First-principles data

* Hf3Si2 in P4/mbm, #127, (100) surface, 10.5 Å film: BEEF-vdW density of states within about 0.2 eV of the Fermi level 0.876 states/eV per atom
* TaRu2Fe in Fm-3m, #225, (110) surface, 8.6 Å film: DFT (PBEsol) surface energy 2.8 J/m2